Simulation summary

1. rhombohedral Ga₅P₃Sb₂ (R3m, rhombohedral): DFT-r2SCAN ΔE_f -0.32 eV/atom